DFT results

HSE06 on r²SCAN geometries run on amorphous In-Ga oxide (In:Ga = 1:2), Ga atom (bonded to 5 O; 3.40 Å from the defect) at an O vacancy (charge 0; the missing O was bonded to 2 In and 1 Ga; nearest metals Ga at 1.6 Å, In at 1.7 Å, In at 2.7 Å, In at 2.9 Å and Ga at 3.4 Å) (remark: such values missed their lab check; a learned potential made the glass) finished: quadrupole coupling C_Q of ⁷¹Ga = 17.0 MHz
r²SCAN run on amorphous In-Ga-Zn-O (In:Ga:Zn = 2:3:1), Ga atom (bonded to 4 O; 3.42 Å from the defect) at an O vacancy (charge 0; the missing O was bonded to 2 Ga and 1 Zn; nearest metals Ga at 1.6 Å, Ga at 1.7 Å, Zn at 2.7 Å, Ga at 3.4 Å and Zn at 3.5 Å) (remark: such values missed their lab check; a learned potential made the glass) finished: quadrupole coupling C_Q of ⁷¹Ga = 10.0 MHz, field-gradient asymmetry η = 0.51
HSE06 on r²SCAN geometries run on amorphous GaZnO_x (Ga/Zn = 2/1), Ga atom (bonded to 4 O; 3.23 Å from the defect) at interstitial H (charge +1; as a hydroxyl; nearest metals Ga at 2.5 Å, Zn at 2.6 Å, Ga at 3.2 Å, Zn at 3.3 Å and Ga at 3.3 Å) (remark: such values missed their lab check; a learned potential made the glass; includes a lasting rearrangement of the glass) finished: quadrupole coupling C_Q of ⁷¹Ga = 17.1 MHz
LAK on r²SCAN geometries run on amorphous InGaO_x (In/Ga = 1/5), Ga atom (bonded to 4 O at 1.81 to 1.90 Å), melt-quench model no. 6, without defects (remark: such values missed their lab check; a learned potential made the glass) finished: quadrupole coupling C_Q of ⁷¹Ga = -19.8 MHz
r²SCAN run on a-Ga2O3, Ga atom (bonded to 4 O; 1.57 Å from the defect) at an O vacancy with one H 2.9 Å away (charge -1; as H on metal; the missing O was bonded to 3 Ga; the metals nearest to the vacant site are Ga at 1.3 Å, Ga at 1.6 Å, Ga at 2.6 Å, Ga at 3.5 Å and Ga at 3.5 Å) (remark: such values missed their lab check; a learned potential made the glass; metals trap two of the electrons) finished: quadrupole coupling C_Q of ⁷¹Ga = 22.3 MHz, field-gradient asymmetry η = 0.37
r²SCAN run on amorphous In-Ga-Zn-O (In:Ga:Zn = 1:4:1), Ga atom (bonded to 4 O; 2.92 Å from the defect) at an O vacancy holding two H (charge +2; as one H on metal and a hydroxyl; the missing O was bonded to 1 In, 1 Ga and 1 Zn; nearest metals Ga at 2.0 Å, In at 2.2 Å, Zn at 2.2 Å, Ga at 3.2 Å and Ga at 3.8 Å) (remark: such values missed their lab check; a learned potential made the glass) finished: quadrupole coupling C_Q of ⁷¹Ga = -12.6 MHz, field-gradient asymmetry η = 0.66
r²SCAN run on amorphous GaZnO_x (Ga/Zn = 5/1), Ga atom (bonded to 5 O; to 4 O without the defect; 3.84 Å from the defect) at an O vacancy (charge +2; the missing O was bonded to 3 Ga; nearest metals Ga at 1.8 Å, Ga at 1.9 Å, Ga at 2.6 Å, Ga at 3.2 Å and Ga at 3.3 Å) (remark: such values missed their lab check; a learned potential made the glass; includes a lasting rearrangement of the glass) finished: quadrupole coupling C_Q of ⁷¹Ga = 28.2 MHz, field-gradient asymmetry η = 0.47
HSE06 on r²SCAN geometries run on non-crystalline InGaZnO4 formed by cooling at 3 kelvin per picosecond, Ga atom (bonded to 4 O; to 5 O without the defect; 2.27 Å from the defect) at an O vacancy with one H 3.4 Å away (charge -1; as H on metal; the missing O was bonded to 2 Ga and 2 Zn; the metals nearest to the vacant site are Zn at 1.3 Å, Zn at 1.6 Å, Ga at 2.3 Å, In at 2.8 Å and Ga at 3.2 Å) (remark: such values missed their lab check; a learned potential made the glass; it may ionize in a larger cell; metals trap two of the electrons, and in HSE06 such forms are almost never as stable as charge +1) finished: quadrupole coupling C_Q of ⁷¹Ga = 20.3 MHz